First-principles data

With HSE06 (relaxed in HSE06) + transition-state theory with r2SCAN prefactors, we obtain for an O vacancy holding two H in amorphous InGaZnO4 (mean over sites) (remark: a learned potential made the glass; not checked against measurements) a log10 of the lowest-barrier hop's rate per second (charge 0, H moves among the metals, at 100 °C) of 2.9, a log10 of the lowest-barrier hop's rate per second (charge 0, H moves among the metals, at 250 °C) of 5.9 and a log10 of the lowest-barrier hop's rate per second (charge 0, H moves among the metals, at 400 °C) of 7.5.